Computed values

According to r2SCAN meta-GGA, Pd$_{8}$Ti in I4/mmm (remark: +1.82 eV on another face) has an E$_{ads}$(O) − E$_{ads}$(CO) (r²SCAN) of 2.64 eV.